Within r²SCAN, Zr5CrSb2 [I4/mcm, No. 140] is found to have a magnitude of the Cr spin magnetic moment with spin-orbit coupling of 2.82 μ_B. Within r2SCAN+U+rVV10, Mg3MnI8 [R-3m, No. 166] is found to have a magnitude of the Mn spin magnetic moment with spin-orbit coupling of 4.62 μ_B.